Simulation summary

* Sc(OH)3 (02-21) in R-3: r2SCAN (remark: may be polar) surface energy 1.62 J/m²
* Sc3Rh4Hg intermetallic in R-3m, (01-15) slab: r2SCAN surface energy 1.79 J/m²
* Mg2ZnAs2 in P3m1, (0001) surface: r2SCAN+rVV10 surface energy 0.79 J/m²
* cadmium beryllium sulfide CdBe3S4 in R3m, (11-20) slab: r2SCAN surface energy 0.32 J/m²
* Pb9(ClO4)2F16 (0001) in R-3: r2SCAN+rVV10 surface energy 0.28 J/m²
* Bi3SbTe2 (130) in C2/c: r2SCAN+rVV10 surface energy 0.36 J/m²
* Nb5AlSn2 intermetallic in I4/mcm, (210) slab: r2SCAN surface energy 2.04 J/m²
* NaCd3O4 in Cmmm, (010) surface: r2SCAN surface energy 0.60 J/m²
* potassium lead sulfide KPb4S5 in C2/m, (101) slab: r2SCAN+rVV10 surface energy 0.34 J/m²
* lead platinum oxide Pb2PtO4 in P42/mbc, (010) slab: r2SCAN surface energy 0.45 J/m²
* Sc6CP2 (10-2) in P21/c: PBEsol surface energy 1.46 J/m²
* LiPF6·3H2O (30-31) in P63mc: r2SCAN+rVV10 surface energy 0.27 J/m²
* LuCuO2 in P63/mmc, (21-30) surface: r2SCAN surface energy 1.12 J/m²
* MnP-type PdGe (011): r2SCAN surface energy 1.00 J/m²
* Zr12Tl3Sn in Pmmm, (001) surface: r2SCAN surface energy 1.62 J/m²
* Sr3Pt4Cd7 intermetallic in C2/m, (001) slab: r2SCAN surface energy 0.69 J/m²